DFT results

CoAl3 (space group P4/mmm, tetragonal) by PBE => stiffness matrix element C13 59.65 GPa, stiffness matrix element C33 156.4 GPa, stiffness matrix element C44 7.45 GPa, direction-averaged Drude plasma frequency 6.192 eV, bare in-plane plasma frequency ω_p,ab 6.221 eV, ħω_p,c 6.133 eV
tin disulfide (SnS2) (space group Fd-3m, cubic), +2.25% biaxial strain in the (001) plane, other dimensions held by HSE06@PBE => computed electronic band gap 1.99 eV [experiment: unstrained SnS2 (hexagonal, P-3m1): band gap 2.3 eV]
Zr5Al2C3 (space group R-3m, rhombohedral) by vdW-DF-cx => electronic density of states near the Fermi level (within about 0.2 eV) 0.299 states/eV per atom
TiTaNbCo9 (space group Amm2), -4.5% uniaxial strain along [001], other dimensions held by PBE (remark: doubtful: the average over energy may be far from the value at the Fermi level itself, and can even change the other way) => electronic density of states near the Fermi level (within about 0.4 eV) 1.142 states/eV per atom
MnNbSi2 (space group P21) by PBE => electronic density of states near the Fermi level (within about 0.2 eV) 0.646 states/eV per atom, spin polarisation near the Fermi level 3.49 %, highest spin moment of any atom 1.260 Bohr magnetons
MgCd2ZnS4 (space group P3m1, trigonal), +2% uniaxial strain along [1-100] by mBJ => computed lowest direct bandgap 2.929 eV
CsCl-type rubidium iodide, at 1 GPa by PBEsol => computed lowest direct bandgap 3.882 eV [experiment: RbI (rocksalt, Fm-3m) at ambient pressure: band gap 6.1 eV]
IrPt2NiGe2 (space group P-4m2, tetragonal) by PBE => mass per unit volume 14.56 g cm⁻³, average nearest-neighbor distance 2.441 Å, lattice constant a 3.750 Å, c lattice constant 6.375 Å, ⟨d⟩ from the Pt site to its 13 NNs 2.925 Å